Calculated properties

| compound | symmetry | case | theory | remark | result |
|---|---|---|---|---|---|
| the gas-phase reaction SiH(NMe2)3 → Si(NMe2)3 + H | - | - | a collision-limit estimate on CCSD(T)//PBE0-D3(BJ) | not checked against measurements | log10 of an upper bound on the high-pressure rate constant in s⁻¹ at 200 °C -26.3; log10 of an upper bound on the high-pressure rate constant in s⁻¹ at 300 °C -18.7; log10 of an upper bound on the high-pressure rate constant in s⁻¹ at 400 °C -13.3 |
| monoclinic ZrO2 | P21/c | Mg on Zr's site next to a vacancy of O, in its lowest form at each charge | DD-r2SCAN | a doubtful electronic state; its two charges lie on unlike sites or axes; not checked against measurements | E(1-/2-) - E_VBM 5.39 eV; pressure coefficient of the (-1/-2) transition level relative to the valence band maximum 5 meV/GPa; linear pressure coefficient of E_CBM − ε(-1/-2) -3 meV/GPa |
| amorphous mixed oxide of indium, gallium and zinc in the atomic proportions 4:2:3 | - | interstitial H (charge 0; as H on metal; nearest metals In at 2.0 Å, In at 2.2 Å, Ga at 2.3 Å, In at 2.5 Å and In at 3.3 Å) | r2SCAN meta-GGA | not checked against measurements; a learned potential made the glass; this form is never the stable one in HSE06 | root-mean-square width of the entire electron spin resonance spectrum arising from indium, gallium and hydrogen hyperfine interactions 25.8 mT; standard deviation of the complete electron paramagnetic resonance line shape from hyperfine coupling to all indium, gallium and hydrogen nuclei but the single largest contributor 19.6 mT; spin participation ratio (as a fraction of a cell of about 170 atoms) 0.035 |
| aqueous conversion of [Ru(C6H5O7)(H2O)3] (octahedral, doublet, ligand bound by 1 alcohol O and 2 carboxyl O, protonated at carboxyl O) to [Ru(C6H5O7)(H2O)4] (octahedral, doublet, ligand bound by 1 alcohol O and 1 carboxyl O, protonated at carboxyl O) | - | balanced by liquid water; ligand, in any protonation state: citrate | ωB97M-V/SMD//B3LYP-D4 with no outer waters | not checked against measurements | ΔG°(25 °C) 40.4 kJ mol⁻¹ |
| Al3Ta | I4/mmm | Ta on Al's site paired with one Al vacancy, D022 structure | RPBE + transition-state theory with r2SCAN vibrations | the same calculation in r2SCAN missed its lab check on diffusion in compounds | base-10 logarithm of the point-defect diffusivity (cm²/s) at 300 °C for migration within the basal plane -14.4 |
| 4H-SiC(0001) slab with every top-layer silicon atom terminated by one hydrogen atom | - | HfCl4 adsorbed, 0.98 nm² periodic slab, gas held at 10 Pa | transition-state theory on r2SCAN+rVV10 | not checked against measurements; on the hexagonally stacked one of this polytype's two terraces | log10 of the equilibrium fractional coverage by the intact molecule at 250 °C, ignoring reactions -10.0 |
| amorphous ternary oxide containing indium and zinc in a mole ratio of 1 to 5 | - | Zn atom (neighbours O at 1.91, 1.99, 2.04 and 2.18 Å; H at 1.73 Å; nearest metal Zn at 2.84 Å; 1.73 Å from the defect) at interstitial H (charge 0; as H on metal; nearest metals Zn at 1.7 Å, Zn at 1.8 Å, Zn at 2.9 Å, Zn at 3.2 Å and Zn at 3.2 Å) | HSE06 on r2SCAN geometries | a learned potential made the glass; this form is never the stable one in HSE06 | atomic s spin population ρ_s in the PAW sphere -0.007 electrons; p-electron spin moment of the atom within its PAW sphere -0.006 electrons; n_d↑ − n_d↓ in the atom's PAW sphere 0.070 electrons |
| amorphous In-Ga-Zn oxide (In:Ga:Zn = 2:2:1) | - | Zn atom (bonded to 4 O at 1.94 to 2.09 Å), defect-free, quenched sample 4 | r2SCAN meta-GGA | such values missed their lab check; a learned potential made the glass | ⁶⁷Zn quadrupole coupling C_Q (eQV_zz/h) -21.7 MHz; quadrupolar asymmetry 0.58 |
| clean (100)-oriented TiN surface | - | butylphosphonic acid adsorbed, in-plane cell area 1.16 nm² | transition-state theory on optB88-vdW//r2SCAN+rVV10 | not checked against measurements; the adsorbed molecule has all but reacted | k_B T² d ln k_des/dT for molecular desorption at 250 °C 1.47 eV; lg(k_des/s⁻¹), molecular desorption, T = 150 °C 3.4; lg(k_des/s⁻¹), molecular desorption, T = 250 °C 6.7; lg(k_des/s⁻¹), molecular desorption, T = 350 °C 9.0; lg(k_des/s⁻¹), molecular desorption, T = 450 °C 10.6 |
| amorphous mixed oxide of indium, gallium and zinc in the atomic proportions 1:3:2 | - | O atom (bonded to 2 Ga and 1 Zn at 1.83 to 2.01 Å), defect-free, melt-quenched sample 4 | LAK on r2SCAN geometries | such values missed their lab check; a learned potential made the glass | ¹⁷O quadrupole coupling constant (C_Q) 3.35 MHz |
| antipolar orthorhombic (Pbca) HfO2 with Lu on 12.5% of the cation sites and Nb on 12.5% of the cation sites | - | stress-free, one quasi-random Hf24Lu4Nb4O64 cell | DFT-LDA | not checked against measurements | energy difference from the polar Pca2_1 phase, E − E(Pca2_1) -16.7 meV per formula unit |
| gaseous HfCl3Br⁻ | - | doublet, anion of: bromotrichlorohafnium | ωB97X-D3(BJ) | - | Hf partial atomic charge (Hirshfeld) 0.33 e; net charge on each Cl atom from Hirshfeld population analysis -0.33 e; Br partial atomic charge (Hirshfeld) -0.34 e; Hirshfeld ρ_s(Hf) 0.84; spin population (Hirshfeld) of each chlorine atom 0.04; Hirshfeld ρ_s(Br) 0.04 |